At the PBE+D3(BJ) level, moissanite-6H (SiC) (initial space group P63mc, form 2) shows a lowest optical phonon at the zone centre (negative if imaginary) of 140.8 cm⁻¹ and a mean electronic relative permittivity of 7.056. In the lab, it shows an electronic permittivity of 6.52 (6H).
According to MACE-MPA-0+D3(BJ) (machine-learned potential), HfSSe (space group P3m1) (+0.5% equibiaxial strain in (0001)) has a lowest optical phonon at the zone centre (negative if imaginary) of 125.7 cm⁻¹.
According to PBE, Nb2C (space group P-3m1) (+2.4% biaxial strain in the (0001) plane, other dimensions held) has a lowest optical phonon at the zone centre (negative if imaginary) of 138.0 cm⁻¹.
According to PBE+D3, BaGaGeH (space group P3m1) has a lowest optical phonon at the zone centre (negative if imaginary) of 95.71 cm⁻¹.